First-principles data

formula  symmetry  case  method  remark  ionization potential [eV]
wurtzite Si0.5Ge0.5  -  (10-10)-oriented surface, 16.9-Å-thick slab passivated with hydrogen  PBEsol  -  4.26
BN  P-6m2  sheet, 3 layers  rev-vdW-DF2  -  5.95
GaAl2P3  Imm2  (010) surface, 11.6 Å film  PBE  -  5.47
As2Se3  C2/m, no. 12  freestanding sheet, 4 ML  HSE03  doubtful: the step to a band edge, which was taken from another method's bands, may not hold here  5.37